First-principles data

When Na2NiOsO6 in P21/c is calculated with r2SCAN+U, the V<sub>zz</sub> at the Os nucleus is 0.69 ×10²¹ V/m², the (V<sub>xx</sub> − V<sub>yy</sub>)/V<sub>zz</sub> at the Os site is 0.13, the magnitude of e²qQ/h at the Os site is 14.2 MHz and the highest Os NQR frequency is 7.14 MHz. When Mg3PtAu2Ga3 in P-62m is calculated with r2SCAN, the V<sub>zz</sub> at the Pt nucleus is 17.1 ×10²¹ V/m² and the (V<sub>xx</sub> − V<sub>yy</sub>)/V<sub>zz</sub> at the Pt site is 0.00.